Within HSE06, intermetallic MgCu2 (10-10) (space group P63/mmc) (film 4.3 angstroms in thickness) (remark: doubtful: it includes the strain energy of another functional's geometry) is found to have a surface energy of 1.14 J/m².
Within HISS, the (001) facet of MgRh2Si (magnesium rhodium silicide) (space group Cmcm) (film 14.0 angstroms in thickness) is found to have a density of states within about 0.2 eV of the Fermi level of 0.317 states/eV per atom.